First-principles data

NiSi₂ (Fm3̄m) (cubic fluorite, shear plane (111), shear direction [112̄], all other σij = 0) was studied in r²SCAN, where its strain energy (at 21% shear strain) equals 85.5 meV/atom, its strain energy (at 23.8% shear strain) equals 113.8 meV/atom, its strain energy (at 24.5% shear strain) equals 121.4 meV/atom, its strain energy (at 25.4% shear strain) equals 130.1 meV/atom, its strain energy (at 26.2% shear strain) equals 138.1 meV/atom and its strain energy (at 28% shear strain) equals 152.8 meV/atom.
Within r²SCAN, CoAl (Pm3̄m) (uniaxial strain εzz, z ⊥ (100), εxx = εyy = εxy = 0) (remark: run without spin, though a magnetic state lies lower at the highest stress) is found to have a strain energy (at 18% tensile strain) of 234.4 meV/atom, a strain energy (at 21% tensile strain) of 299.7 meV/atom, a strain energy (at 24% tensile strain) of 368.6 meV/atom and a strain energy (at 27% tensile strain) of 440.1 meV/atom.
Within r²SCAN, HfB₂ (P6/mmm) (AlB₂ structure, sheared on the (101̄0) plane in the [1̄21̄0] direction, all other stresses zero) is found to have a strain energy (at 1.4% shear strain) of 1.7 meV/atom, a strain energy (at 3.5% shear strain) of 10.5 meV/atom, a strain energy (at 7% shear strain) of 41.7 meV/atom, a strain energy (at 10.5% shear strain) of 92.4 meV/atom, a strain energy (at 14% shear strain) of 159.9 meV/atom and a strain energy (at 17.5% shear strain) of 239.6 meV/atom.
Within r²SCAN, TiAl (P4/mmm) (L1₀, compressive loading along [110], remaining stress components relaxed to zero) is found to have a strain energy (at 0.8% compressive strain) of 0.5 meV/atom, a strain energy (at 2% compressive strain) of 3.6 meV/atom, a strain energy (at 4% compressive strain) of 15.2 meV/atom, a strain energy (at 6% compressive strain) of 36.2 meV/atom, a strain energy (at 8% compressive strain) of 68.0 meV/atom and a strain energy (at 10% compressive strain) of 111.7 meV/atom.
Within PBEsol, Co (P6₃/mmc) (stretched equally in all directions within (0001), thickness unconstrained) is found to have a strain energy (at 12% biaxial strain) of 310.6 meV/atom, a strain energy (at 14% biaxial strain) of 385.6 meV/atom and a strain energy (at 16% biaxial strain) of 457.9 meV/atom.
Within r²SCAN, an ordered alloy with Bi substituting for 1 of 16 Cu atoms in Cu (Fm3̄m) (Cu₁₅Bi (neutral, Im-3m), loaded in tension along [110] with the transverse and shear stresses relaxed) is found to have a strain energy (at 8.1% tensile strain) of 15.5 meV/atom, a strain energy (at 8.8% tensile strain) of 17.1 meV/atom and a strain energy (at 10% tensile strain) of 19.7 meV/atom.
CoSi₂ (Fm3̄m) (cubic fluorite, shear plane (110), shear direction [001], all other σij = 0) was studied in r²SCAN, where its strain energy (at 1.4% shear strain) equals 0.8 meV/atom, its strain energy (at 3.5% shear strain) equals 4.8 meV/atom, its strain energy (at 7% shear strain) equals 18.7 meV/atom and its strain energy (at 10.5% shear strain) equals 39.4 meV/atom.
Y₂O₃ (Ia3̄) (bixbyite structure, uniaxial tension along [100], other stresses relaxed) was studied in r²SCAN (remark: past the first instability in r2SCAN), where its strain energy (at 24.4% tensile strain) equals 449.4 meV/atom and its strain energy (at 25% tensile strain) equals 466.8 meV/atom.